Calculated properties

| Compound | Symmetry | Case | Method | Remark | K0 [GPa] | expt. |
|---|---|---|---|---|---|---|
| CoNi4 | #71 | - | MEAM (force field) | - | 197 | - |
| NiAlF6 | #12 | - | rVV10 | - | 52 | - |
| SrPbF6 (strontium hexafluoroplumbate(IV)) | #148 | - | PBEsol | - | 5 | - |
| CaScCu2Al2 | #164 | - | PBEsol | - | 67 | - |
| CaPbTe2 | #166 | - | r2SCAN | - | 41 | - |
| Mg3ZnGa2Al3 | #189 | - | PBEsol | - | 64 | - |
| delafossite AgAlO2 | R-3m | at 6 GPa | r2SCAN | - | 202 | - |
| ZnWF6 | #149 | - | LDA | - | 76 | - |
| HfZrRu2Bi2 | #115 | - | HSE06 | - | 142 | - |
| Zn5S3SeTe | Imm2 | - | PET-MAD-S 1.6 (machine-learned potential) | - | 66 | - |
| ZrNb2TaS8 | #156 | - | rVV10 | - | 48 | - |
| Au4Sn3GeAs4 | #1 | - | PBEsol | - | 60 | - |
| Ga6PAs5 | #21 | - | PBEsol | - | 72 | - |
| Zr4C2SSe | #187 | - | MACE-MPA-0 (machine-learned potential) | - | 162 | - |
| B2 ruthenium monoaluminide | #221 | - | r2SCAN | - | 223 | bulk modulus 208 GPa |
| PbSi7C8 | F-43m | - | GFN1-xTB (tight binding) | - | 192 | - |
| Ba4Po3Te | #221 | - | PBEsol | - | 30 | - |
| TiTaPtAl3 | #38 | - | PBEsol | - | 161 | - |
| Zr4WCr | #123 | - | PBEsol | - | 118 | - |
| Sr2K2NiO2Te2 | #139 | - | PBEsol | not the ground state | 49 | - |
| Hf2SnN MAX phase | P63/mmc | - | MACE-MPA-0 (machine-learned potential) | - | 155 | - |
| ScLuO3 | #187 | - | SevenNet-l3i5 (machine-learned potential) | - | 138 | - |
| MgZrNi2 | #123 | - | SevenNet-l3i5 (machine-learned potential) | - | 92 | - |
| LiAgIn2Se2S2 | #5 | - | HSE12s | - | 43 | - |
| Pb2CdSnSe4 | #160 | - | PET-OMat-S (machine-learned potential) | - | 47 | - |
| LaCuN | #131 | - | MACE-MPA-0 (machine-learned potential) | - | 87 | - |
| Cs3BrCl2 | Cmcm | - | PBEsol | - | 13 | - |
| IrPdNi2Ge2 | #99 | - | PBEsol | - | 215 | - |
| Sr2As2O2Te3 | #12 | - | SevenNet-l3i5 (machine-learned potential) | - | 23 | - |
| BaCu2Si2N | #139 | - | PBEsol | - | 105 | - |
| NbWMo3 | Cmcm | - | PBEsol | doubtful: it relaxed to a cell whose proportions differ from the given one's by over 8% | 272 | - |
| YAlO2S | #99 | - | SevenNet-l3i5+D3(BJ) (machine-learned potential) | - | 122 | - |